Simulation summary

When orthorhombic Sc-Mn-Fe compound ScMnFe (Imma) is calculated with r2SCAN, the volume is 16 Å³ per atom.
When AgUOsO6 (P21) is calculated with r2SCAN, the volume is 14 Å³ per atom.
We ran HSE06 on SrInAlAs2 (P-3m1) and found that its calculated least direct gap is 0.75 eV.
We ran HSE06 on RbYO2 (P63/mmc) and found that its volume is 17 Å³ per atom.
When cubic NaAuF₆ (sodium gold fluoride) (Fm3̄m) is calculated with HSE06, the calculated least direct gap is 4.35 eV.
When NaMg3CrO5 (C2/m) is calculated with r²SCAN+U, the magnetic moment is 0.0 μB per atom.
When Ca5La4C (R3m) is calculated with PBE, the formation energy is 0.0 eV per atom.
When orthorhombic LiFeTiO₄ (lithium iron titanium oxide) (Imma) (element: Li) is calculated with r²SCAN+U, the mean binding energy of the Li is 5.03 eV per atom, the mean voltage for removing all the Li is 5.03 V, the swelling with the Li, against the emptied crystal is 3.4 %, the energy above rivals with all the Li removed is 267 meV per atom and the mean voltage of taking out all its Li is 5.03 V.
We ran r²SCAN+U on ZrMoI2Cl5 (Pc) and found that its magnetic moment is 0.0 μB per atom.
When cubic Lu-Mg compound LuMg₃ (Fm3̄m) is calculated with r2SCAN, the volume is 24 Å³ per atom.
We ran r2SCAN on tetragonal La₃Ti₂N₅I₂ (I4/mmm) and found that its formation energy is -1.8 eV per atom.
When BaCoSi2O6 (C2/c) is calculated with r²SCAN+U, the volume is 12 Å³ per atom.
When monoclinic LaH(CN₂) (P2₁/m) is calculated with r2SCAN, the formation energy is -0.9 eV per atom.
We ran r2SCAN on Li2CoTiO4 (C2) and found that its magnetic moment is 0.0 μB per atom.
We ran r²SCAN+rVV10 on rhombohedral FeCrBr₆ (iron chromium bromide) (R3) and found that its largest atomic moment is 3.90 μB, its magnetisation is 0.00 T and its lead of parallel spins over the best other order is -31 meV per magnetic atom.
When rhombohedral La-Co-Al compound La₂Co₁₅Al₂ (R3̄m) is calculated with r2SCAN, the volume is 13 Å³ per atom.